compound; symmetry; method; remark; energy of formation [eV per atom]
TaW; No. 65; DFT-PBEsol; -; -0.06
IrPt2NiSi4; Pm; DFT (LDA); doubtful: it includes the strain energy of another functional's geometry; -0.70
ScSb3Se2Te4; No. 160; PBE+D3(BJ); -; -0.47
LiKBr2; No. 123; DFT-PBE; -; -1.51